Simulation summary

We ran r2SCAN ΔSCF on an O atom (neighbours In at 2.09 Å (which has 5 O), In at 2.10 Å (5 O), In at 2.14 Å (5 O); 2.63 Å from the defect) at an O vacancy (charge +2; the missing O was bonded to 2 In and 2 Zn; nearest metals Zn at 2.2 Å, In at 2.4 Å, In at 2.4 Å, Ga at 3.0 Å and Zn at 3.5 Å) in non-crystalline InGaZnO4 (remark: not checked against measurements; a learned potential made the glass; includes a lasting rearrangement of the glass; without the cell's charged background, about 0.2 eV higher per unit of positive charge) and found that its core-level O 1s binding-energy shift (relative to its element's mean in the defect-free film) is -0.05 eV.